{"formula": "RuCu₃K₂F₁₂", "sg": "C2, No. 5", "xc": "r2SCAN meta-GGA", "formation energy from the elements [eV atom⁻¹]": -2.2}